[HSE] Cu2MnSiS4 (space group I-42m), (100) surface, 5.3 Å film (remark: doubtful: it includes the strain energy of another functional's geometry): specific surface energy = 0.51 J/m^2
[HSE] MoNiB2 (space group P21/m), (010) surface, 12.1 Å film (remark: doubtful: it includes the strain energy of another functional's geometry): specific surface energy = 3.39 J/m^2
[vdW-DF-C09] AgCuAl (010) surface (space group P2₁/m), film 11.0 angstroms in thickness: specific surface energy = 1.39 J/m^2
[EAM (force field)] Fe5Pt4Ni (space group Pmmm), (110) surface, 8.6 Å film: specific surface energy = 2.32 J/m^2
[HSEsol] Zr₄C₂TeSe (112̄0) surface (space group P6̄m2), film 6.9 angstroms in thickness (remark: doubtful: it includes the strain energy of another functional's geometry): specific surface energy = 2.08 J/m^2
[DFT-LDA] YNi₂In (101̄0) surface (space group P6₃/mmc), film 7.5 angstroms in thickness (remark: doubtful: it includes the strain energy of another functional's geometry): specific surface energy = 1.81 J/m^2
[MACE-MPA-0 (machine-learned potential)] Pb3Zn2S5 (space group C2/m), (010) surface, 6.1 Å film: specific surface energy = 0.31 J/m^2
[HSE] Sr₂Pt₂In (100) surface (space group C2/c), film 9.9 angstroms in thickness (remark: doubtful: it includes the strain energy of another functional's geometry): specific surface energy = 0.81 J/m^2
[GGA-PBEsol] SmCo2Si2 (space group I4/mmm), (101) surface, 3.6 Å film: specific surface energy = 2.15 J/m^2
[r²SCAN] Zr2PtNi2 (space group P4/mbm), (100) surface, 10.3 Å film: specific surface energy = 2.19 J/m^2
[r²SCAN] BaIrSnGe (100) surface (space group P4/nmm), film 6.3 angstroms in thickness: specific surface energy = 0.83 J/m^2
[HSEsol] V₂WCr₃ (100) surface (space group Cmmm), film 8.3 angstroms in thickness (remark: doubtful: it includes the strain energy of another functional's geometry): specific surface energy = 3.70 J/m^2
[GGA-PBEsol] InGaPSb (112̄0) surface (space group P3m1), film 6.3 angstroms in thickness: specific surface energy = 0.35 J/m^2
[r²SCAN] GdHg (110) surface (space group Pm3̄m), film 10.4 angstroms in thickness: specific surface energy = 0.92 J/m^2
[HSE] tetragonal MoO₂ (110) surface, film 6.5 angstroms in thickness (remark: doubtful: it includes the strain energy of another functional's geometry): specific surface energy = 1.14 J/m^2
[r²SCAN+rVV10] AgIn₈ (100) surface (space group I4/mmm), film 19.6 angstroms in thickness (remark: doubtful: it includes the strain energy of another functional's geometry): specific surface energy = 0.56 J/m^2
[PET-OMat-S (machine-learned potential)] Li2Ba2PSb (space group P-6m2), (11-20) surface, 7.0 Å film: specific surface energy = 0.59 J/m^2
[GGA-PBEsol] Sn₅STe₄ (112̄0) surface (space group R3̄m), film 6.6 angstroms in thickness: specific surface energy = 0.42 J/m^2
[r²SCAN] W₅Ag (010) surface (space group Cmmm), film 13.9 angstroms in thickness: specific surface energy = 4.38 J/m^2
[MACE-MPA-0 (machine-learned potential)] Pb₃S₂Te (010) surface (space group C2/c), film 19.5 angstroms in thickness: specific surface energy = 0.18 J/m^2
[r²SCAN] RuSbAs (010) surface (space group P2₁/c), film 9.6 angstroms in thickness: specific surface energy = 1.27 J/m^2
[r²SCAN+rVV10] Zr₂Ga (101̄0) surface (space group P6₃/mmc), film 12.5 angstroms in thickness: specific surface energy = 2.23 J/m^2
[GGA-PBEsol] V₇Ge (100) surface (space group I4/mmm), film 6.3 angstroms in thickness: specific surface energy = 2.60 J/m^2
[HSE] PbSnSe₂ (100) surface (space group Cmmm), film 10.6 angstroms in thickness (remark: doubtful: it includes the strain energy of another functional's geometry): specific surface energy = 0.40 J/m^2